Compound  Symmetry  Method  Result
Eu3Cu2Zn2P4  P-3m1  HSE  calculated band gap Eg 0.00 eV
Sr3Ag4Ga2  C2/m  r²SCAN  per-atom electron population of the occupied Ag(4d) states 9.8; occupied Ag 4d band centre relative to EF -5.00 eV; per-atom electron population of the occupied Ga(4s) states 1.6; occupied Ga 4s band centre relative to EF -6.00 eV; per-atom electron population of the occupied Ga(4p) states 2.9; occupied Ga 4p band centre relative to EF -1.82 eV